Relaxed structures from a DFT study of F on O's site next to Sc on Hf's site in HfZrO4 (Pc)

They can include metastable forms and reference structures, such as a clean host or a free molecule. Learned potentials proposed many of the starting structures, and made any amorphous part.

A periodic cell (FHf23O95ScZr24, charge -2), relaxed in DD-r2SCAN (20.5% exact exchange):
144
Lattice="-5.2573 -10.0683 5.0593 -5.2122 5.0342 -10.1186 5.2723 -5.0342 -10.1186" pbc="T T T"
Zr -0.109 -1.207 -17.683
O -1.365 -4.871 -16.456
O -1.353 0.185 -16.452
O -0.678 -2.173 -15.902
Hf -2.391 -6.191 -15.176
Sc 0.207 -3.894 -15.232
Hf -2.376 -1.184 -15.169
O -3.769 -5.21 -13.915
O -1.159 -4.828 -13.906
O -3.804 -0.194 -13.918
O -1.223 0.305 -13.947
O -4.512 -7.898 -13.407
O -1.874 -7.205 -13.398
O -4.503 -2.873 -13.358
O -1.855 -2.12 -13.361
F 0.731 -2.821 -13.295
Zr -2.729 -8.897 -12.685
Zr -2.762 1.187 -12.66
Zr -5.343 -6.208 -12.632
Zr -0.141 -6.189 -12.643
Zr 2.561 -3.894 -12.588
Zr -2.707 -3.831 -12.646
Zr -0.133 -0.934 -12.565
O -3.979 -10.25 -11.403
O -1.376 -9.882 -11.396
O -4.005 -5.212 -11.362
O 1.243 -5.242 -11.371
O -1.392 -4.867 -11.351
O 3.89 -4.886 -11.376
O -4.003 -0.18 -11.379
O -1.433 0.171 -11.331
O -3.307 -7.872 -10.96
O -5.96 -7.216 -10.876
O -0.698 -7.223 -10.811
O 1.985 -2.959 -10.768
O -3.312 -2.842 -10.837
O -5.924 -2.167 -10.82
O -0.686 -2.19 -10.795
O -3.321 2.193 -10.842
Hf -5.032 -8.876 -10.173
Hf -2.435 -11.237 -10.13
Hf 0.17 -8.913 -10.109
Hf 2.811 -6.223 -10.104
Hf -5.034 -3.855 -10.11
Hf 0.191 -3.866 -10.099
Hf -2.429 -1.192 -10.085
Hf -5.041 1.165 -10.121
Hf -2.463 -6.264 -10.049
O -3.871 -10.281 -8.887
O -1.187 -9.942 -8.892
O -3.775 -5.126 -8.853
O -6.405 -4.855 -8.857
O 4.065 -4.865 -8.865
O -3.807 -0.175 -8.862
O -6.428 0.189 -8.868
O -1.179 0.182 -8.851
O 1.436 -5.246 -8.848
O -1.173 -4.853 -8.835
O -4.413 -7.66 -8.63
O -1.962 -12.259 -8.309
O 0.704 -7.933 -8.296
O -7.155 -7.175 -8.288
O -1.91 -7.204 -8.266
O 3.326 -7.21 -8.314
O 0.706 -2.88 -8.283
O -4.523 -2.839 -8.3
O -7.151 -2.165 -8.317
O -1.907 -2.156 -8.282
O -4.532 2.154 -8.318
Zr -0.161 -11.223 -7.594
Zr 2.485 -8.903 -7.581
Zr -5.375 -6.239 -7.583
Zr -0.157 -6.246 -7.579
Zr 2.479 -3.871 -7.586
Zr -7.994 -3.845 -7.583
Zr -2.746 -3.846 -7.567
Zr -5.372 -1.159 -7.579
Zr -0.127 -1.159 -7.586
Zr -2.757 1.182 -7.565
Zr -2.959 -8.916 -7.488
O 1.244 -10.273 -6.318
O -1.337 -9.884 -6.308
O -9.242 -5.224 -6.324
O -3.998 -5.233 -6.312
O 1.241 -5.224 -6.316
O -6.623 -4.826 -6.317
O -1.378 -4.844 -6.304
O -3.971 -0.228 -6.328
O -1.371 0.196 -6.3
O -3.87 -10.503 -6.177
O -0.702 -12.297 -5.808
O 1.92 -7.894 -5.768
O -5.951 -7.196 -5.768
O -8.551 -2.857 -5.767
O 1.917 -2.852 -5.758
O -5.932 -2.181 -5.773
O -0.707 -2.173 -5.752
O -3.33 2.19 -5.78
O -3.307 -7.893 -5.707
O -0.685 -7.194 -5.723
O -3.31 -2.864 -5.736
Hf 0.201 -13.948 -5.055
Hf -5.027 -8.938 -5.14
Hf 0.187 -8.909 -5.066
Hf -7.663 -6.21 -5.068
Hf -5.052 -3.86 -5.059
Hf 0.185 -3.871 -5.075
Hf -2.381 -11.275 -5.03
Hf -2.426 -6.194 -5.038
Hf -2.451 -1.147 -5.046
O -3.806 -10.26 -3.753
O -1.181 -9.889 -3.785
O -9.053 -5.227 -3.816
O -3.812 -5.208 -3.791
O -6.422 -4.857 -3.811
O -1.2 -4.835 -3.794
O -3.801 -0.117 -3.772
O -1.174 0.175 -3.785
O -4.532 -7.891 -3.251
O 0.696 -2.879 -3.257
O -1.908 -12.249 -3.219
O -7.175 -7.191 -3.248
O -1.918 -7.187 -3.23
O -4.545 -2.852 -3.246
O -1.933 -2.148 -3.225
Zr -2.786 -8.886 -2.529
Zr -5.39 -6.232 -2.533
Zr -0.144 -6.215 -2.531
Zr -2.782 -3.845 -2.518
Zr -0.137 -1.194 -2.526
O -1.403 -9.866 -1.251
O -4.029 -5.225 -1.255
O -1.406 -4.844 -1.261
O -4.017 -10.254 -1.236
O -3.341 -7.884 -0.703
O -5.962 -7.22 -0.712
O -3.343 -2.868 -0.693
O -0.72 -2.193 -0.712
Hf -2.445 -11.232 -0.003
Hf -5.068 -8.891 0.012
Hf -2.45 -6.2 -0.002
O -3.82 -10.252 1.266
O -3.831 -5.229 1.262
O -4.571 -7.905 1.816

A periodic cell (FHf23O95ScZr24), relaxed in r2SCAN:
144
Lattice="-5.2808 -10.1022 5.078 -5.2348 5.0511 -10.1561 5.2962 -5.0511 -10.1561" pbc="T T T"
Zr -0.101 -1.176 -17.775
O -1.361 -4.861 -16.49
O -1.359 0.194 -16.492
O -0.67 -2.177 -15.943
Hf 0.228 -3.854 -15.255
Hf -2.419 -6.223 -15.228
Hf -2.413 -1.17 -15.233
O -1.162 -4.837 -13.98
O -3.798 -0.19 -13.967
O -1.159 0.193 -13.97
O -3.79 -5.239 -13.947
O -4.533 -7.934 -13.412
O -1.885 -7.202 -13.38
O -4.537 -2.887 -13.398
O 0.726 -2.89 -13.416
O -1.909 -2.161 -13.408
Zr -0.089 -6.181 -12.775
Zr -2.74 -8.927 -12.697
Zr -5.387 -6.237 -12.689
Zr -2.752 -3.86 -12.677
Zr 2.52 -3.861 -12.686
Zr -0.115 -1.184 -12.695
Zr -2.75 1.179 -12.689
O -4.005 -10.274 -11.415
O -1.373 -9.917 -11.429
O 1.227 -5.252 -11.419
O -4.032 -5.23 -11.394
O -1.387 -4.946 -11.417
O 3.875 -4.874 -11.41
O -3.999 -0.198 -11.412
O -1.368 0.184 -11.413
O -3.279 -7.898 -10.859
O -5.943 -7.24 -10.858
O 1.942 -2.868 -10.859
O -5.953 -2.184 -10.867
O -0.7 -2.216 -10.88
O -3.32 2.187 -10.864
F -0.667 -7.261 -10.84
O -3.315 -2.874 -10.845
Hf -2.409 -11.255 -10.158
Hf -5.055 -8.927 -10.155
Hf 2.826 -6.252 -10.155
Hf 0.201 -3.884 -10.151
Hf -2.426 -1.172 -10.155
Hf -5.059 1.168 -10.153
Sc 0.276 -9.038 -10.089
Hf -2.509 -6.184 -10.115
Hf -5.085 -3.859 -10.146
O -3.815 -10.293 -8.891
O -1.193 -9.935 -8.873
O -3.826 -5.229 -8.877
O 1.447 -5.247 -8.894
O -6.449 -4.867 -8.884
O -1.191 -4.869 -8.898
O 4.083 -4.858 -8.887
O -3.811 -0.19 -8.889
O -6.449 0.188 -8.888
O -1.175 0.186 -8.893
O -1.912 -7.222 -8.362
O -1.921 -12.281 -8.334
O -4.538 -7.924 -8.347
O 0.727 -7.936 -8.296
O -7.185 -7.223 -8.334
O 3.351 -7.217 -8.335
O -4.557 -2.882 -8.327
O 0.709 -2.889 -8.342
O -7.179 -2.175 -8.327
O -1.918 -2.164 -8.335
O -4.553 2.165 -8.331
Zr -0.138 -11.282 -7.611
Zr -2.75 -8.929 -7.623
Zr 2.486 -8.915 -7.61
Zr -0.131 -6.253 -7.61
Zr -5.409 -6.241 -7.603
Zr -8.039 -3.868 -7.613
Zr -2.764 -3.852 -7.598
Zr 2.498 -3.876 -7.617
Zr -5.404 -1.176 -7.608
Zr -0.128 -1.18 -7.615
Zr -2.761 1.189 -7.615
O -4.02 -10.296 -6.334
O 1.24 -10.295 -6.316
O -1.389 -9.913 -6.323
O -9.296 -5.24 -6.332
O -4.027 -5.238 -6.334
O 1.244 -5.243 -6.335
O -6.66 -4.862 -6.333
O -1.394 -4.863 -6.334
O -4.018 -0.182 -6.336
O -1.386 0.189 -6.337
O -0.71 -12.299 -5.78
O -3.333 -7.909 -5.791
O 1.937 -7.916 -5.762
O -5.971 -7.245 -5.789
O -0.704 -7.241 -5.776
O -8.597 -2.863 -5.772
O -3.338 -2.856 -5.787
O 1.93 -2.863 -5.787
O -5.966 -2.177 -5.765
O -0.705 -2.196 -5.79
O -3.331 2.203 -5.79
Hf 0.185 -13.982 -5.074
Hf -2.442 -11.279 -5.072
Hf -5.066 -8.924 -5.073
Hf 0.191 -8.925 -5.066
Hf -7.711 -6.227 -5.074
Hf -2.448 -6.22 -5.07
Hf -5.08 -3.877 -5.077
Hf 0.188 -3.881 -5.076
Hf -2.431 -1.175 -5.08
O -3.826 -10.291 -3.808
O -1.194 -9.915 -3.805
O -9.097 -5.246 -3.811
O -3.836 -5.224 -3.812
O -6.466 -4.855 -3.818
O -1.197 -4.863 -3.812
O -3.835 -0.189 -3.82
O -1.2 0.186 -3.811
O -1.938 -12.269 -3.25
O -4.566 -7.931 -3.253
O -7.196 -7.217 -3.263
O -1.937 -7.215 -3.253
O -4.579 -2.871 -3.257
O 0.696 -2.89 -3.256
O -1.938 -2.168 -3.261
Zr -2.784 -8.915 -2.528
Zr -5.409 -6.213 -2.521
Zr -0.152 -6.223 -2.541
Zr -2.8 -3.863 -2.507
Zr -0.155 -1.188 -2.532
O -4.042 -10.297 -1.255
O -1.413 -9.916 -1.252
O -3.987 -5.297 -1.26
O -1.387 -4.852 -1.255
O -3.337 -7.937 -0.682
O -5.976 -7.242 -0.702
O -3.375 -2.854 -0.723
O -0.718 -2.194 -0.702
Hf -2.462 -11.279 0.002
Hf -5.089 -8.928 0.007
Hf -2.459 -6.222 -0.002
O -3.846 -10.301 1.27
O -3.837 -5.271 1.291
O -4.591 -7.947 1.834

A periodic cell (FHf23O95ScZr24, charge -2), relaxed in r2SCAN:
144
Lattice="-5.2808 -10.1022 5.078 -5.2348 5.0511 -10.1561 5.2962 -5.0511 -10.1561" pbc="T T T"
Zr -0.106 -1.21 -17.75
O -1.372 -4.887 -16.516
O -1.362 0.188 -16.508
O -0.679 -2.181 -15.959
Sc 0.211 -3.908 -15.293
Hf -2.399 -6.213 -15.235
Hf -2.383 -1.188 -15.228
O -3.782 -5.23 -13.968
O -1.16 -4.842 -13.96
O -3.814 -0.197 -13.97
O -1.223 0.307 -13.995
O -4.535 -7.927 -13.452
O -1.887 -7.224 -13.444
O -4.526 -2.884 -13.409
O -1.865 -2.128 -13.413
F 0.733 -2.835 -13.349
Zr -2.741 -8.926 -12.731
Zr -5.367 -6.228 -12.683
Zr -0.136 -6.208 -12.697
Zr -2.718 -3.845 -12.699
Zr -2.77 1.194 -12.71
Zr 2.575 -3.907 -12.635
Zr -0.136 -0.947 -12.614
O -3.999 -10.283 -11.44
O -1.385 -9.913 -11.432
O 1.248 -5.26 -11.41
O -4.021 -5.23 -11.406
O -1.396 -4.88 -11.394
O 3.907 -4.903 -11.414
O -4.02 -0.182 -11.418
O -1.435 0.175 -11.37
O -3.321 -7.896 -10.981
O -5.984 -7.238 -10.909
O -0.696 -7.248 -10.852
O -3.325 -2.851 -10.875
O -5.95 -2.178 -10.859
O -3.335 2.202 -10.879
O 1.993 -2.962 -10.81
O -0.689 -2.201 -10.833
Hf -2.447 -11.273 -10.167
Hf -5.055 -8.904 -10.207
Hf -5.054 -3.869 -10.154
Hf -5.06 1.169 -10.161
Hf 0.172 -8.943 -10.149
Hf -2.46 -6.277 -10.1
Hf 2.826 -6.245 -10.144
Hf 0.197 -3.878 -10.139
Hf -2.437 -1.196 -10.125
O -3.883 -10.323 -8.914
O -1.191 -9.969 -8.92
O 1.447 -5.267 -8.881
O -3.791 -5.156 -8.89
O -6.433 -4.862 -8.891
O -1.174 -4.865 -8.87
O 4.088 -4.879 -8.896
O -3.819 -0.179 -8.895
O -6.451 0.192 -8.901
O -1.179 0.184 -8.881
O -4.469 -7.718 -8.624
O -1.972 -12.297 -8.34
O 0.701 -7.962 -8.327
O -7.198 -7.19 -8.321
O -1.928 -7.226 -8.307
O 3.337 -7.231 -8.344
O -4.548 -2.855 -8.332
O 0.707 -2.892 -8.315
O -7.188 -2.168 -8.347
O -1.92 -2.162 -8.313
O -4.556 2.159 -8.349
Zr -0.158 -11.261 -7.624
Zr 2.498 -8.933 -7.612
Zr -0.158 -6.267 -7.611
Zr -5.4 -6.245 -7.618
Zr -8.03 -3.857 -7.614
Zr -2.758 -3.861 -7.6
Zr 2.492 -3.885 -7.617
Zr -5.394 -1.163 -7.61
Zr -0.127 -1.164 -7.614
Zr -2.768 1.186 -7.596
Zr -2.956 -8.948 -7.521
O 1.249 -10.309 -6.339
O -1.342 -9.916 -6.329
O -4.02 -5.25 -6.333
O -9.285 -5.242 -6.344
O 1.243 -5.243 -6.337
O -1.387 -4.861 -6.326
O -6.655 -4.84 -6.337
O -3.991 -0.231 -6.349
O -1.38 0.197 -6.319
O -3.896 -10.532 -6.192
O -0.705 -12.341 -5.827
O 1.929 -7.918 -5.788
O -5.977 -7.231 -5.8
O -8.589 -2.863 -5.785
O -3.324 -2.872 -5.756
O 1.925 -2.859 -5.779
O -5.958 -2.19 -5.79
O -0.71 -2.184 -5.771
O -3.343 2.202 -5.803
O -3.324 -7.917 -5.737
O -0.69 -7.225 -5.749
Hf -5.047 -8.967 -5.151
Hf 0.204 -13.995 -5.075
Hf -2.391 -11.308 -5.051
Hf 0.19 -8.939 -5.088
Hf -7.693 -6.232 -5.09
Hf -2.436 -6.217 -5.062
Hf -5.072 -3.873 -5.079
Hf 0.187 -3.886 -5.097
Hf -2.461 -1.152 -5.067
O -3.818 -10.297 -3.761
O -1.183 -9.917 -3.799
O -9.087 -5.247 -3.828
O -3.824 -5.229 -3.806
O -6.446 -4.87 -3.823
O -1.201 -4.85 -3.81
O -3.814 -0.123 -3.786
O -1.175 0.178 -3.798
O -4.553 -7.918 -3.269
O -7.206 -7.216 -3.266
O -4.568 -2.864 -3.259
O 0.694 -2.892 -3.269
O -1.921 -12.287 -3.232
O -1.929 -7.21 -3.246
O -1.945 -2.154 -3.238
Zr -2.796 -8.914 -2.539
Zr -5.414 -6.252 -2.543
Zr -0.142 -6.235 -2.544
Zr -2.793 -3.859 -2.53
Zr -0.136 -1.198 -2.537
O -1.411 -9.897 -1.253
O -4.049 -5.242 -1.256
O -1.413 -4.86 -1.263
O -4.038 -10.288 -1.235
O -3.357 -7.907 -0.703
O -5.989 -7.246 -0.712
O -3.357 -2.876 -0.692
O -0.723 -2.203 -0.712
Hf -2.457 -11.269 -0.006
Hf -5.091 -8.92 0.01
Hf -2.459 -6.22 -0.005
O -3.835 -10.288 1.272
O -3.845 -5.249 1.266
O -4.595 -7.933 1.822

A periodic cell (FHf23O95ScZr24), relaxed in HSEsol:
144
Lattice="-5.2272 -10.0283 5.0346 -5.188 5.0142 -10.0692 5.2403 -5.0142 -10.0692" pbc="T T T"
Zr -0.112 -1.165 -17.624
O -1.344 -4.821 -16.35
O -1.342 0.196 -16.353
O -0.666 -2.151 -15.807
Hf -2.402 -6.176 -15.097
Hf 0.218 -3.828 -15.125
Hf -2.396 -1.16 -15.103
O -1.169 -4.802 -13.856
O -3.773 -5.202 -13.825
O -3.78 -0.19 -13.845
O -1.168 0.193 -13.847
O -4.491 -7.878 -13.294
O -1.87 -7.148 -13.261
O -4.494 -2.868 -13.279
O 0.716 -2.871 -13.297
O -1.892 -2.144 -13.29
Zr -0.096 -6.137 -12.665
Zr -2.722 -8.866 -12.59
Zr -5.343 -6.189 -12.581
Zr -2.734 -3.835 -12.569
Zr 2.487 -3.835 -12.579
Zr -0.123 -1.172 -12.587
Zr -2.733 1.169 -12.581
O -3.961 -10.203 -11.321
O -1.354 -9.839 -11.333
O -3.987 -5.195 -11.3
O 1.221 -5.217 -11.325
O -1.366 -4.907 -11.319
O 3.843 -4.835 -11.316
O -3.955 -0.2 -11.317
O -1.349 0.186 -11.318
O -3.248 -7.851 -10.768
O -5.885 -7.177 -10.766
F -0.662 -7.203 -10.751
O -3.281 -2.864 -10.753
O 1.923 -2.858 -10.767
O -5.894 -2.157 -10.775
O -0.693 -2.189 -10.789
O -3.288 2.161 -10.772
Hf -2.39 -11.171 -10.072
Hf -5.01 -8.863 -10.069
Hf 2.793 -6.206 -10.069
Hf 0.193 -3.857 -10.065
Hf -5.04 -3.833 -10.061
Hf -2.407 -1.162 -10.068
Hf -5.015 1.158 -10.066
Sc 0.265 -8.971 -10.003
Hf -2.489 -6.14 -10.029
O -3.796 -10.219 -8.812
O -1.196 -9.859 -8.795
O -3.805 -5.192 -8.799
O 1.415 -5.211 -8.815
O -6.403 -4.83 -8.805
O -1.196 -4.833 -8.817
O 4.025 -4.822 -8.809
O -3.791 -0.19 -8.809
O -6.403 0.188 -8.809
O -1.182 0.186 -8.814
O -1.903 -12.188 -8.261
O -4.493 -7.867 -8.274
O -7.115 -7.168 -8.259
O -1.894 -7.167 -8.288
O 3.319 -7.164 -8.26
O -4.512 -2.863 -8.252
O 0.702 -2.869 -8.268
O -7.108 -2.158 -8.253
O -1.899 -2.147 -8.261
O -4.508 2.147 -8.256
O 0.719 -7.879 -8.226
Zr -2.73 -8.866 -7.559
Zr 2.466 -3.85 -7.553
Zr -0.133 -1.169 -7.55
Zr -2.74 1.179 -7.55
Zr -0.143 -11.196 -7.547
Zr 2.455 -8.853 -7.547
Zr -5.363 -6.193 -7.54
Zr -0.135 -6.205 -7.544
Zr -7.967 -3.843 -7.549
Zr -2.743 -3.827 -7.535
Zr -5.357 -1.165 -7.543
O -3.973 -10.224 -6.283
O 1.235 -10.223 -6.265
O -1.368 -9.837 -6.272
O -9.197 -5.206 -6.281
O -3.979 -5.204 -6.284
O 1.239 -5.208 -6.283
O -6.587 -4.823 -6.282
O -1.373 -4.824 -6.282
O -3.972 -0.185 -6.285
O -1.365 0.19 -6.285
O -0.701 -12.199 -5.733
O -3.299 -7.861 -5.744
O 1.92 -7.868 -5.715
O -5.911 -7.182 -5.741
O -0.696 -7.178 -5.728
O -8.511 -2.853 -5.724
O 1.913 -2.852 -5.739
O -3.303 -2.845 -5.739
O -5.906 -2.151 -5.716
O -0.696 -2.169 -5.742
O -3.296 2.177 -5.742
Hf 0.179 -13.882 -5.031
Hf -2.421 -11.195 -5.03
Hf -5.02 -8.861 -5.031
Hf 0.187 -8.862 -5.023
Hf -7.639 -6.18 -5.032
Hf -2.427 -6.173 -5.027
Hf -5.033 -3.85 -5.036
Hf 0.183 -3.854 -5.033
Hf -2.411 -1.165 -5.038
O -3.805 -10.217 -3.773
O -1.198 -9.841 -3.77
O -9.024 -5.209 -3.776
O -3.814 -5.187 -3.777
O -6.418 -4.818 -3.783
O -1.201 -4.825 -3.775
O -3.811 -0.187 -3.786
O -1.203 0.186 -3.775
O -1.917 -12.178 -3.219
O -4.519 -7.874 -3.223
O -7.124 -7.161 -3.231
O -1.915 -7.161 -3.222
O 0.692 -2.87 -3.225
O -4.531 -2.85 -3.23
O -1.918 -2.15 -3.229
Zr -2.762 -8.853 -2.507
Zr -5.361 -6.165 -2.5
Zr -0.155 -6.176 -2.519
Zr -2.778 -3.838 -2.486
Zr -0.158 -1.177 -2.512
O -3.943 -5.257 -1.252
O -3.992 -10.225 -1.247
O -1.389 -9.84 -1.244
O -1.366 -4.813 -1.246
O -3.3 -7.888 -0.678
O -5.914 -7.18 -0.698
O -3.343 -2.842 -0.717
O -0.708 -2.169 -0.698
Hf -2.439 -11.195 0.002
Hf -5.041 -8.864 0.006
Hf -2.437 -6.175 -0.001
O -3.822 -10.227 1.262
O -3.812 -5.233 1.283
O -4.541 -7.89 1.822

A periodic cell (FHf23O95ScZr24, charge -1, net moment 1 μB), relaxed in HSEsol:
144
Lattice="-5.2272 -10.0283 5.0346 -5.188 5.0142 -10.0692 5.2403 -5.0142 -10.0692" pbc="T T T"
Zr -0.121 -1.175 -17.619
O -1.343 0.194 -16.35
O -1.317 -4.841 -16.348
O -0.668 -2.162 -15.8
Hf -2.339 -6.183 -15.059
Hf 0.217 -3.864 -15.112
Hf -2.389 -1.167 -15.093
O -3.787 -0.181 -13.852
O -3.804 -5.22 -13.83
O -1.254 -4.654 -13.815
O -1.166 0.208 -13.848
O -4.508 -7.894 -13.276
O -1.895 -7.158 -13.275
O -4.499 -2.863 -13.292
O 0.721 -2.85 -13.294
O -1.919 -2.09 -13.252
Zr -0.126 -6.124 -12.7
Zr -2.728 -8.874 -12.586
Zr -5.345 -6.188 -12.587
Zr -2.749 -3.835 -12.57
Zr 2.493 -3.829 -12.569
Zr -0.128 -1.174 -12.586
Zr -2.731 1.164 -12.586
O -3.966 -10.207 -11.319
O -1.361 -9.851 -11.334
O -3.987 -5.196 -11.302
O 1.258 -5.199 -11.328
O -1.369 -4.892 -11.299
O 3.862 -4.825 -11.314
O -3.956 -0.199 -11.325
O -1.35 0.193 -11.313
O -3.252 -7.852 -10.764
O -5.885 -7.173 -10.761
O 1.922 -2.846 -10.759
O -5.893 -2.158 -10.794
O -0.685 -2.183 -10.775
O -3.292 2.16 -10.781
F -0.686 -7.227 -10.748
O -3.284 -2.859 -10.742
Hf -2.394 -11.181 -10.07
Hf -5.009 -8.861 -10.071
Hf 2.788 -6.197 -10.082
Hf 0.197 -3.87 -10.076
Hf -5.038 -3.832 -10.064
Hf -2.404 -1.164 -10.072
Hf -5.018 1.159 -10.074
Sc 0.265 -8.967 -10.005
Hf -2.479 -6.141 -10.031
O -3.793 -10.215 -8.814
O -1.193 -9.856 -8.796
O -3.8 -5.199 -8.801
O 1.412 -5.216 -8.814
O -6.39 -4.831 -8.802
O -1.19 -4.834 -8.81
O 4.018 -4.824 -8.807
O -3.79 -0.187 -8.822
O -6.408 0.193 -8.816
O -1.181 0.183 -8.81
O -1.894 -12.182 -8.262
O -4.491 -7.87 -8.271
O -7.113 -7.171 -8.26
O -1.892 -7.166 -8.281
O 3.313 -7.165 -8.259
O -4.496 -2.866 -8.274
O 0.7 -2.876 -8.261
O -7.11 -2.163 -8.316
O -1.898 -2.145 -8.258
O -4.511 2.145 -8.263
O 0.722 -7.884 -8.221
Zr -2.729 -8.869 -7.562
Zr 2.465 -3.852 -7.554
Zr -5.364 -1.18 -7.567
Zr -0.131 -11.191 -7.545
Zr 2.46 -8.861 -7.541
Zr -5.363 -6.196 -7.539
Zr -0.131 -6.209 -7.541
Zr -7.946 -3.817 -7.523
Zr -2.741 -3.83 -7.541
Zr -0.134 -1.174 -7.548
Zr -2.747 1.171 -7.548
O -3.97 -10.221 -6.283
O 1.248 -10.215 -6.273
O -1.364 -9.835 -6.274
O -9.195 -5.202 -6.274
O -3.979 -5.203 -6.287
O 1.241 -5.207 -6.284
O -6.596 -4.863 -6.283
O -1.371 -4.826 -6.283
O -3.972 -0.211 -6.292
O -1.367 0.19 -6.281
O -5.96 -2.26 -5.868
O -3.305 2.172 -5.751
O -0.703 -12.194 -5.729
O -3.297 -7.863 -5.742
O 1.924 -7.868 -5.713
O -5.91 -7.193 -5.737
O -0.692 -7.18 -5.726
O -8.525 -2.838 -5.721
O -3.302 -2.846 -5.743
O 1.915 -2.849 -5.739
O -0.696 -2.168 -5.741
Hf 0.182 -13.878 -5.028
Hf -2.422 -11.19 -5.031
Hf -5.022 -8.866 -5.03
Hf 0.194 -8.875 -5.028
Hf -7.643 -6.188 -5.03
Hf -2.425 -6.177 -5.031
Hf -5.029 -3.851 -5.036
Hf 0.183 -3.852 -5.037
Hf -2.418 -1.162 -5.032
O -3.808 -10.223 -3.77
O -1.208 -9.834 -3.771
O -9.03 -5.217 -3.774
O -3.818 -5.218 -3.781
O -6.422 -4.823 -3.785
O -1.206 -4.821 -3.783
O -3.776 -0.135 -3.792
O -1.185 0.185 -3.773
O -4.515 -2.877 -3.253
O -1.921 -12.176 -3.219
O -4.524 -7.883 -3.221
O -7.126 -7.17 -3.23
O -1.918 -7.16 -3.224
O 0.696 -2.863 -3.232
O -1.914 -2.139 -3.222
Zr -2.765 -8.852 -2.51
Zr -5.364 -6.168 -2.504
Zr -0.157 -6.172 -2.529
Zr -2.796 -3.829 -2.5
Zr -0.147 -1.169 -2.51
O -3.951 -5.252 -1.257
O -1.363 -4.809 -1.256
O -3.993 -10.227 -1.241
O -1.392 -9.84 -1.244
O -3.305 -7.88 -0.696
O -5.915 -7.185 -0.696
O -3.344 -2.841 -0.718
O -0.707 -2.164 -0.698
Hf -2.436 -11.191 0.008
Hf -5.034 -8.863 0.012
Hf -2.438 -6.168 -0.023
O -3.802 -10.212 1.273
O -3.808 -5.232 1.275
O -4.535 -7.884 1.823
